IrV2C [R-3m, No. 166] / HSE06 hybrid DFT (remark: doubtful: it includes the strain energy of another functional's geometry) / formation energy -0.65 eV per atom
InTaTi2 [P4/mmm, No. 123] / PET-OMat-S (machine-learned potential) / formation energy -0.14 eV per atom
Sc3PdNi2 [P4/mmm] / r2SCAN meta-GGA / formation energy -0.63 eV per atom
VLiCsKTe4 [I-4, No. 82] / r2SCAN+SOC / formation energy -0.83 eV per atom
AlZn2PdY4 [R-3m, No. 166] / GGA-PBEsol / formation energy -0.51 eV per atom
As2Te5 [Fdd2, No. 43] / DFT-LDA / formation energy 0.17 eV per atom
Ta2W3Ti4 [P-3m1] / GGA-PBEsol / formation energy 0.05 eV per atom
Ta2GeSi3 [C2, No. 5] / r2SCAN+rVV10 (remark: doubtful: it includes the strain energy of another functional's geometry) / formation energy -0.35 eV per atom
BaNi [P63/mmc] / GGA-PBEsol / formation energy 0.03 eV per atom
Ti3HfCN3 [Pm-3m, No. 221] / r2SCAN meta-GGA / formation energy -1.73 eV per atom
V2TiSiC4 [P3m1, No. 156] / DFT-LDA (remark: doubtful: it includes the strain energy of another functional's geometry) / formation energy 0.06 eV per atom
Pd2CaP4 [I4/mmm, No. 139] / PET-OMat-S (machine-learned potential) / formation energy -0.56 eV per atom
AlNbW2 [P42/mmc, No. 131] / r2SCAN meta-GGA / formation energy -0.16 eV per atom
CaLaAsSe [R3m] / r2SCAN meta-GGA / formation energy -2.02 eV per atom
LuCsS2O8 [P-3m1, No. 164] / GGA-PBEsol / formation energy -2.18 eV per atom
Sn3Ge3SiC [Pm] / optB88-vdW (remark: doubtful: it includes the strain energy of another functional's geometry) / formation energy 0.43 eV per atom
Ru5Ge [P2/m, No. 10] / r2SCAN+SOC / formation energy 0.09 eV per atom
Ni2PtPdTe8 [C2/m, No. 12] / HSE06+D3(BJ) / formation energy -0.40 eV per atom
KNa2SbO4 [I-42m] / SevenNet-0+D3(BJ) (machine-learned potential) / formation energy -1.72 eV per atom
AlTiSi [Cmcm, No. 63] / DFT-LDA / formation energy -0.55 eV per atom
Al4Cd3ZnMg4 [P-43m, No. 215] / HSE06 hybrid DFT / formation energy 0.09 eV per atom
Pd2TaHf3Si4 [Cm, No. 8] / MACE-MPA-0 (machine-learned potential) / formation energy -0.77 eV per atom
AgAu2TeSe3Br [Cm] / GGA-PBEsol / formation energy -0.01 eV per atom
Rb2RuBr6 [Fm-3m] / SevenNet-l3i5 (machine-learned potential) / formation energy -1.08 eV per atom